{"formula": "Hg3O2(BF4)I2", "sg": "P2_1/c", "xc": "r2SCAN+rVV10", "energy of formation [eV per atom]": -1.41}
{"formula": "ScVMoO7", "sg": "P2_1/c", "xc": "r2SCAN+rVV10", "energy of formation [eV per atom]": -2.72}
{"formula": "Ti2NbTc", "sg": "Fm-3m", "xc": "DFT (r2SCAN)", "energy of formation [eV per atom]": -0.15}
{"formula": "TaCr2C2P", "sg": "P6_3/mmc", "xc": "DFT (r2SCAN)", "energy of formation [eV per atom]": -0.40}
{"formula": "CoAl2Si", "sg": "P-3c1", "xc": "DFT (r2SCAN)", "energy of formation [eV per atom]": -0.28}
{"formula": "K10MgSc8GeS20", "sg": "P2", "xc": "hybrid DFT (HSE06)", "energy of formation [eV per atom]": -1.75}
{"formula": "Cu2PtRuO5", "sg": "P2/m", "xc": "DFT (r2SCAN)", "energy of formation [eV per atom]": -0.80}
{"formula": "La3B2", "sg": "C2/m", "xc": "DFT (r2SCAN)", "energy of formation [eV per atom]": -0.29}
{"formula": "CsMnIrH6", "sg": "P2_13", "xc": "DFT (r2SCAN)", "energy of formation [eV per atom]": -0.33}
{"formula": "Ti4Ta5Zn4Sn6Ge2", "sg": "P4/mbm", "xc": "DFT (r2SCAN)", "energy of formation [eV per atom]": -0.14}
{"formula": "Au2Ir2Te5", "sg": "R-3m", "xc": "r2SCAN+rVV10", "energy of formation [eV per atom]": -0.10}
{"formula": "Bi2ZrO5", "sg": "P2_1/c", "xc": "r2SCAN+rVV10", "energy of formation [eV per atom]": -2.20}